Simulation summary

Q: What does PBEsol+D3(BJ) give for a two-dimensional crystal of hexagonal Sn1 Te2 Zn1 in P63mc (1 layer)?
A: The heat of formation is 0.10 eV per atom.

Q: What does rev-vdW-DF2 give for triclinic S3 Se1 Sn4 in P1?
A: The heat of formation is -0.56 eV per atom.

Q: What does BLYP give for CaTi2Ir2 in I4/mmm (remark: doubtful: it includes the strain energy of another functional's geometry)?
A: The heat of formation is -0.93 eV per atom.

Q: What does MS0 give for hexagonal Al2 In3 Ti3 in P-62m (remark: doubtful: it includes the strain energy of another functional's geometry)?
A: The heat of formation is -0.27 eV per atom.

Task: estimate the BEEF-vdW result for rhombohedral Bi2 Cs5 Cu1 in R-3m.
Answer: heat of formation -0.33 eV per atom

Task: estimate the OFR2 result for Mg4Mo3WN8 in Imm2 (remark: doubtful: it includes the strain energy of another functional's geometry).
Answer: heat of formation -1.12 eV per atom

Q: What does r²SCAN give for rhombohedral Al1 In4 N3 P2 in R3m?
A: The heat of formation is -0.18 eV per atom.

Q: What does PET-MAD-S 1.6 (machine-learned potential) give for Y3In3ZrTe8 in R-3m?
A: The heat of formation is -1.17 eV per atom.

Task: estimate the GGA-PBEsol result for hexagonal Ge2 Ni3 Sr1 in P63/mmc.
Answer: heat of formation -0.49 eV per atom

Task: estimate the PBEsol+D3(BJ) result for monoclinic Mg2 S5 Se2 Te3 Zn8 in Pm (remark: doubtful: it includes the strain energy of another functional's geometry).
Answer: heat of formation -0.67 eV per atom

Q: What does GGA-PBEsol give for tetragonal Ag1 La1 Pd1 Sn2 in P4/nmm?
A: The heat of formation is -0.70 eV per atom.

Q: What does HSE give for triclinic Al1 Br5 Cl1 Ti1 in P1 (remark: doubtful: it includes the strain energy of another functional's geometry)?
A: The heat of formation is -1.33 eV per atom.